Calculated properties

low-density a-InGaZnO₄ (ρ = 5.53 g/cm³), In atom (bonded to 5 O at 2.10 to 2.22 Å), pristine, quenched model 8 | LAK on r2SCAN geometries (remark: such values missed their lab check, which had only other elements; a learned potential made the glass) | quadrupole coupling C_Q of ¹¹⁵In -147 MHz